[PBEsol] SrPdP (P-6m2), (11-20) surface, 8.2 Å film: near-Fermi-level density of states (DOS, window half-width ≈ 0.2 eV) = 0.701 states/eV per atom
[r2SCAN] Co1 Ni2 Ta1, (100) slab, thickness ≈ 7 Å, Ru substituted for the outermost Co: near-Fermi-level density of states (DOS, window half-width ≈ 0.2 eV) = 0.952 states/eV per atom
[rMS-RPBEl] SrPdRuGe2 (I-4m2): near-Fermi-level density of states (DOS, window half-width ≈ 0.2 eV) = 0.311 states/eV per atom
[optB88-vdW] C2 Mo1 Ta1 V1 (R3m, no. 160): near-Fermi-level density of states (DOS, window half-width ≈ 0.2 eV) = 0.648 states/eV per atom
[optB88-vdW] Ag5 Zr1 (C2/m, no. 12): near-Fermi-level density of states (DOS, window half-width ≈ 0.2 eV) = 0.478 states/eV per atom
[PBEsol] Ag2 La1 Sn2 (I4/mmm, no. 139): near-Fermi-level density of states (DOS, window half-width ≈ 0.2 eV) = 0.269 states/eV per atom, second-order elastic constant C11 = 110.2 GPa, second-order elastic constant C12 = 54.10 GPa, second-order elastic constant C13 = 64.82 GPa, second-order elastic constant C33 = 120.5 GPa, second-order elastic constant C44 = -10.68 GPa
[HSE03] (001) Ag2 Au6 Zn3 surface (C2/m, no. 12), 10.3 Å thick layer: near-Fermi-level density of states (DOS, window half-width ≈ 0.2 eV) = 0.246 states/eV per atom
[mBEEF] (110) Cs2 F6 Hg1 surface (Fm-3m, no. 225), 6.4 Å thick layer (remark: doubtful: the cells may be in different spin or electronic states, so their differences needn't come from the stated change): near-Fermi-level density of states (DOS, window half-width ≈ 0.2 eV) = 0.874 states/eV per atom
[PBEsol] (110) Pd1 Ru4 Si5 surface (P4/mmm, no. 123), 4.1 Å thick layer (remark: doubtful): near-Fermi-level density of states (DOS, window half-width ≈ 0.2 eV) = 0.558 states/eV per atom
[optPBE-vdW] (010) C4 Hf5 N1 surface (Immm, no. 71), 9.2 Å thick layer: near-Fermi-level density of states (DOS, window half-width ≈ 0.2 eV) = 0.208 states/eV per atom
[r2SCAN] (11-20) Ag2 In2 Mg1 Sr1 surface (P-3m1, no. 164), 9.4 Å thick layer (remark: doubtful): near-Fermi-level density of states (DOS, window half-width ≈ 0.2 eV) = 0.562 states/eV per atom
[PBEsol] Cu1 P4 (P21/c, no. 14): near-Fermi-level density of states (DOS, window half-width ≈ 0.2 eV) = 0.351 states/eV per atom
[PBEsol] CaIrSn (P-62m), (10-10) surface, 6.2 Å film: near-Fermi-level density of states (DOS, window half-width ≈ 0.2 eV) = 0.296 states/eV per atom
[r2SCAN] P3 Tc2, (100) slab, approximately 10 Å thick: near-Fermi-level density of states (DOS, window half-width ≈ 0.2 eV) = 0.495 states/eV per atom
[PBEsol] (100) Co2 In1 Ti2 surface (P4/mbm, no. 127), 10.5 Å thick layer: near-Fermi-level density of states (DOS, window half-width ≈ 0.2 eV) = 0.792 states/eV per atom
[r²SCAN+SOC] (101) Ag1 Au1 In4 surface (P4/mmm, no. 123), 11.3 Å thick layer: near-Fermi-level density of states (DOS, window half-width ≈ 0.2 eV) = 0.453 states/eV per atom
[HSE06] Pt2 Rh1 Ti3, (110) slab, ~8 Å slab cut parallel to {110} of the tetragonal parent structure, with Ni occupying the outermost Pt sites: near-Fermi-level density of states (DOS, window half-width ≈ 0.2 eV) = 0.787 states/eV per atom
[r²SCAN+SOC] (110) Mo1 Nb1 W1 surface (C2/m, no. 12), 7.8 Å thick layer: near-Fermi-level density of states (DOS, window half-width ≈ 0.2 eV) = 0.819 states/eV per atom
[HSEsol] LuRe2 (P63/mmc), (10-10) surface, 9.2 Å film: near-Fermi-level density of states (DOS, window half-width ≈ 0.2 eV) = 0.424 states/eV per atom
[PBEsol] (101) Ga1 Pt5 Zn4 surface (P4/mmm, no. 123), 11.2 Å thick layer: near-Fermi-level density of states (DOS, window half-width ≈ 0.2 eV) = 0.316 states/eV per atom
[WC] (110) Ag4 Au1 surface (I4/m, no. 87), 9.1 Å thick layer: near-Fermi-level density of states (DOS, window half-width ≈ 0.2 eV) = 0.314 states/eV per atom
[HSE06] Gd1 P1 Pt1 (P-6m2, no. 187): near-Fermi-level density of states (DOS, window half-width ≈ 0.2 eV) = 0.228 states/eV per atom, near-E_F spin polarization = 10.61 %, maximum site-projected spin moment = 7.132 μB
[HSE06] LaPd2Ga (P63/mmc): near-Fermi-level density of states (DOS, window half-width ≈ 0.2 eV) = 0.428 states/eV per atom
[HISS] C4 Hf3 W1 (C2/m, no. 12): near-Fermi-level density of states (DOS, window half-width ≈ 0.2 eV) = 0.227 states/eV per atom